Calculated properties

crystal, space group, system, functional, remark, result
ZnMg2Ba3, P4/mmm, "(101) surface, 11.7 Å thick layer", r2SCAN+SOC, doubtful: it includes the strain energy of another functional's geometry, surface energy per unit area 0.50 J m⁻²
Li3LaNb4O12, Im-3, "Zr substituting for Nb, 1 in 8", r2SCAN, -, cell parameter a 7.697 angstrom; mean dopant-site bond length (CN = 6) 2.084 angstrom; relative change in mean atomic volume 0.790 %
3C-silicon carbide, F-43m, "substitutional vanadium on the Si site, doped with 3.7% vanadium", TM, -, total magnetic moment per cell 0.959 μB; largest atomic spin magnetic moment 0.824 μB
SnAu4Sr, F-43m, "substitutional Ba on the Sr site, 1 of 4 replaced", MS-B86bl, -, substitution energy E_sub 0.31 eV